First-principles data

## amorphous InGaZnO4 (cooled at 3 K/ps), O atom (bonded to 1 Ga and 2 Zn at 1.83 to 1.98 Å), defect-free, quenched sample 8
HSE06 on r2SCAN geometries results
remark: such values missed their lab check; a learned potential made the glass
quadrupole coupling C_Q of ¹⁷O: 5.92 MHz